Formula & Space group & Functional & Volume [Å³/atom] \\
\hline
CuAg5Ga4 & C2/m & r2SCAN meta-GGA & 16.9 \\
MgGaCrO4 & P4122 & r²SCAN+U & 10.4 \\
LaAu₃In₇ & No. 167 & r2SCAN meta-GGA & 23.4 \\
Nb₅Mo₄Ni & No. 123 & r2SCAN meta-GGA & 16.3 \\
Hf2Ti4Au3C3 & C2/c & r2SCAN meta-GGA & 14.6 \\
Na4AlV3O8 & C2/m & r²SCAN+U & 10.2 \\
La(SeO₃)F & No. 14 & r2SCAN meta-GGA & 15.4 \\
Ca₅Al₂As₆ & No. 55 & r2SCAN meta-GGA & 23.9 \\